DFT results

transition state of the gas-phase ligand exchange Ru(C2H5)Cp(CO)2 + AlCl3 → RuCpCl(CO)2 + Al(C2H5)Cl2, singlet-state reaction by ωB97X-D3(BJ) => magnitude of ν$_{imag}$ 170 cm-1, Hirshfeld charge of the first reactant fragment 0.45 e
β-Ga2O3 [C2/m], interstitial O next to interstitial O, charge +1, spin 1/2, about C1 symmetry, nucleus: O with 1 O at 1.31 Å and 2 Ga at 2.03 to 2.08 Å, 1.31 Å from the atom with the most spin by PBEsol on HSE06 geometries (remark: this charge is never the stable one) => isotropic ¹⁷O hyperfine constant A$_{iso}$ -20.4 MHz, ¹⁷O dipolar hyperfine coupling T (A∥ = a$_{iso}$ + 2T) -62.3 MHz, ¹⁷O C$_Q$ -12.6 MHz, ∫(ρ↑ − ρ↓) dV over the atom's Voronoi cell 0.353 electrons
electron attachment to an isolated Mn(OH)(CO)3 molecule with dissociation into neutral Mn(CO)3 and the OH⁻ anion by r2SCAN-D4//ωB97X-D3(BJ) (remark: not checked against measurements; the double hybrid and the other functionals disagree) => thermodynamic threshold (T = 0 K) 2.79 eV
SiH$_2$CH$_3$ on the silicon-terminated IrSi(011) surface, Miller index referred to axes b < a < c by optB88-vdW//rev-vdW-DF2 (remark: the same calculation in rev-vdW-DF2 missed its lab check) => E$_f$ [CH$_4$(g)/SiH$_4$(g)/H$_2$(g) reference] -1.20 eV